- Nb diffusion along the Σ7 (321)[-111] symmetric tilt grain boundary in bcc Mo: DFT (PBEsol) (remark: the same calculation in r2SCAN missed its lab check; may depend on the cell's width) diffusion barrier of the Nb interstitial or interstitialcy along [1-45] 3.05 eV